| Crystal | Space group | Case | Method | Remark | Formation energy [eV per atom] |
|---|---|---|---|---|---|
| SnIn₂GeTe₄ | P1̄ | P1̄ ordering | MACE-MPA-0 (machine-learned potential) | - | -0.26 |
| In₂ZnS₂TeSe | P1 | - | r2SCAN | - | -0.71 |
| Ti₃MgN | Pm3̄m | - | WC | - | -0.78 |
| Sn₃Pd₂RhY₂La | Amm2 | - | MACE-MPA-0 (machine-learned potential) | - | -0.95 |
| Zn₃Mn₂MgS₂Se₄ | Cm | - | PET-OMat-S+D3(BJ) (machine-learned potential) | - | -0.75 |
| Sn7Ge5 | Cm | - | PBEsol | - | 0.08 |
| Rb₆H₄ClF | C2/m | - | r2SCAN+D3(BJ) | - | -1.04 |
| CuGe2 | C2/m | - | r2SCAN | - | 0.28 |
| Zn3Hg3Se5Te | P3m1 | - | MACE-MPA-0 (machine-learned potential) | - | -0.40 |
| PdRhV₂ | P4/mmm | - | RPA@r2SCAN | - | -0.34 |
| Sr2RuAlO6 | Fm-3m | - | HSE06 | not the ground state; doubtful: it includes the strain energy of another functional's geometry | -2.45 |
| HgSnPb₃Se₅ | R3m | - | HSE06 | - | -0.46 |
| Au₅MgP | P4/mmm | - | SevenNet-l3i5 (machine-learned potential) | - | -0.16 |
| barium aluminum niobate | Fm3̄m | - | PBEsol | - | -3.11 |
| InAu₂PdAg | P3m1 | - | PET-OMat-S (machine-learned potential) | - | -0.15 |
| Sn5Te6 | R-3m | - | r2SCAN+rVV10 | - | -0.27 |
| Au₆TiZr₂Hf₃ | Cmm2 | - | HSE06 | - | -0.54 |
| CoMo₅Nb₂ | Pmmm | - | PET-OMat-S (machine-learned potential) | - | 0.00 |
| AgYIn2I6 | R3 | - | SevenNet-l3i5 (machine-learned potential) | - | -0.91 |
| Fr3CuAg2P2 | C2/m | - | r2SCAN+D4+SOC | doubtful: it includes the strain energy of another functional's geometry | -0.33 |
| U2Cu2In | P4/mbm | - | PBEsol | not the ground state | 0.35 |
| CrNbSe₅ | P2₁/m | - | rev-vdW-DF2 | - | -0.59 |
| RhCr | R3̄m | - | MACE-MPA-0 (machine-learned potential) | not the ground state | 0.04 |
| CoFeVGe | P4mm | - | LDA | - | -0.24 |
| manganese carbodiimide | P6̄m2 | - | PBEsol | - | -0.02 |
| Zn₃HgTe₄ | I4̄2m | - | PBEsol | - | -0.33 |
| MnCoPd2Cu8 | I4mm | - | r2SCAN | - | -0.04 |
| PdBaAs | P6̄m2 | - | PET-MAD-S 1.6 (machine-learned potential) | - | -1.08 |
| C₇H₉NO₂S | P1 | - | r2SCAN+D3(BJ) | - | -0.29 |
| BiHg₄Ca₂Ba₂Sb₃ | Cm | - | PET-MAD-S 1.6 (machine-learned potential) | - | -0.70 |
| Al₄ZnMgSe₈ | R3m | - | SOGGA | doubtful: it includes the strain energy of another functional's geometry | -0.77 |
| Al₂MoTi₃ | Cmmm | - | OFR2 | doubtful: it includes the strain energy of another functional's geometry | -0.39 |